DFT results

[B3LYP-D4/C-PCM] transition state 1 in the aqueous-phase Zr–O scission of the ZrO2 model cluster Zr(OH)3-OZr(OH)3 by HF, no further explicit waters, etchant at 1 mol/L, a path on which the metal first binds the new group; at this point: Zr-F forms and H transfer: Zr(central)–O(leaving) bond length = 1.983 Å, absolute value of the imaginary frequency = 74 cm⁻¹, length of the forming Zr–F bond = 3.141 Å, ∠(forming bond, bond to LG) = 82 °
[B3LYP-D4/C-PCM] the first intermediate in the aqueous cleavage of the Zr-O bond of Zr(OH)3-OZr(OH)3 (a cluster model of ZrO2) by two HF, 3 further explicit waters, etchant at 1 mol/L, its parts already together, a path on which the metal first binds the new group; at this point: with the bond whole and a new group other than water on the metal: Zr(central)–O(leaving) bond length = 1.979 Å, ∠(new ligand–central atom–leaving group) = 97 °
[B3LYP-D4/C-PCM] first intermediate in the aqueous cleavage of the Zr-O bond of Zr(OSiH3)2(OH)-OSiH3 (a cluster model of a silicate of Zr) by HF2⁻, 3 further explicit waters, etchant at 1 mol/L, a path on which the metal first binds the new group; at this point: with the bond whole and a new group other than water on the metal: Zr(central)–O(leaving) bond length = 2.008 Å, zirconium–fluorine distance in the new bond = 2.026 Å, ∠(new ligand–central atom–leaving group) = 95 °
[B3LYP-D4/C-PCM] transition state for hydrolysis of the Zr-O bond of the Zr(OH)3-OZr(OH)3 cluster model of ZrO2 in water, 2 further explicit waters, in pure water, hydrolysis; at this point: Zr-O breaks: Zr(central)–O(leaving) bond length = 3.420 Å, absolute value of the imaginary frequency = 71 cm⁻¹
[B3LYP-D4/C-PCM] the fifth transition state in the aqueous cleavage of the Zr-O bond of Zr(OH)3-OZr(OH)3 (a cluster model of ZrO2) by two HF, 3 further explicit waters, etchant at 1 mol/L, its parts already together, a path on which the metal first binds the new group; at this point: Zr-O breaks: Zr(central)–O(leaving) bond length = 3.061 Å, absolute value of the imaginary frequency = 116 cm⁻¹
[B3LYP-D4/C-PCM] the transition state in the aqueous cleavage of the Zr-O bond of Zr(OH)3-OZr(OH)3 (a cluster model of ZrO2) by acid hydrolysis with H3O⁺, 6 further explicit waters, etchant at 1 mol/L, hydrolysis; at this point: Zr-O forms and Zr-O breaks: Zr(central)–O(leaving) bond length = 2.974 Å, absolute value of the imaginary frequency = 75 cm⁻¹, length of the forming Zr–O bond = 2.364 Å, ∠(forming bond, bond to LG) = 56 °
[B3LYP-D4/C-PCM] second intermediate in the aqueous cleavage of the Zr-O bond of ZrF3-OSi(OH)3 (a cluster model of a silicate of Zr) by HF2⁻, 3 further explicit waters, etchant at 1 mol/L, a path on which the metal first binds the new group; at this point: with the bond whole and a new group other than water on the metal: Zr(central)–O(leaving) bond length = 2.055 Å